DFT results

HSE06 gives Hg2Ta2O7 (space group C2/c) a calculated bandgap energy of 2.74 eV. In the lab, Hg2Ta2O7 (Fd-3m) shows a band gap of 1.8 eV.

HSE06 gives monoclinic LiLa2LuSi2O8F2 (space group P21) a calculated bandgap energy of 6.60 eV.